First-principles data

Task: estimate the PBEsol result for TiAu<sub>4</sub> intermetallic in C2/m, #12 (remark: doubtful).
Answer: density of states within about 0.4 eV of the Fermi level 0.514 states/eV per atom